compound	case	method	remark	thermochemical threshold E$_{th}$(0 K) [eV]
gas-phase reaction SnH$_{3}$(hmds) + e⁻ → SnH$_{3}$⁻ + hmds	hmds: bis(trimethylsilyl)amido	PBE0-D3(BJ)//ωB97X-D3(BJ)	not checked against measurements	1.45
gas-phase dissociative electron attachment e⁻ + Sc(SiMe3)Cl2 → ScCl2⁻ + SiMe3	-	CCSD(T)//ωB97X-D3(BJ)	not checked against measurements; spin-contaminated	0.87
gas-phase dissociative ionization e⁻ + SiMe2(NHtBu) → SiMe(NHtBu)⁺ + CH3 + 2 e⁻	-	CCSD(T)//ωB97X-D3(BJ)	not checked against measurements	9.52
gas-phase ion-pair formation e⁻ + SiCl3(OtBu) → SiCl2(OtBu)⁺ + Cl⁻ + e⁻	-	CCSD(T)//ωB97X-D3(BJ)	not checked against measurements	8.21
the gas-phase dissociative electron attachment e⁻ + SeCl(NHtBu) → Se(NHtBu)⁻ + Cl	-	CCSD(T)//ωB97X-D3(BJ)	not checked against measurements	1.07
fragmentation of an isolated BH$_{2}$(NiPr$_{2}$) molecule into BH$_{2}$⁻ and NiPr$_{2}$ upon electron attachment	-	ωB97M-V//ωB97X-D3(BJ)	not checked against measurements; a ground state's spin is unsure	5.36
the gas-phase dissociative electron attachment e⁻ + CrO2Et2 → CrO2Et⁻ (rearranged) + C2H5	-	B2GP-PLYP-D3(BJ)//ωB97X-D3(BJ)	not checked against measurements; the double hybrid and the other functionals disagree	0.79
gas-phase dissociative ionization e⁻ + WO2(NMe2) → WO2 + NMe2⁺ (rearranged) + 2 e⁻	-	r²SCAN-D4//ωB97X-D3(BJ)	not checked against measurements	10.25